Q: What does PBE give for Al substituting for Sn (site 3 of 3) in HfSn3S7Se in Pm (1 in 6) (remark: doubtful: it includes the strain energy of another functional's geometry)?
A: The substitutional energy is -0.98 eV.

Task: estimate the SevenNet-l3i5+D3(BJ) (machine-learned potential) result for a P dopant on a Se site (site 3 of 4) in ordered Hf0.75Zr0.25Se2 in #164 (1 in 24).
Answer: substitutional energy 1.64 eV

Task: estimate the PET-OMAD-S (machine-learned potential) result for a Pb dopant on an Al site in Al4CuTi in #139 (1 in 16).
Answer: substitutional energy -0.02 eV

Q: What does r2SCAN give for a B dopant on a C site in CSi5 in #119 (1 in 5) (remark: doubtful: it includes the strain energy of another functional's geometry)?
A: The substitutional energy is -0.59 eV.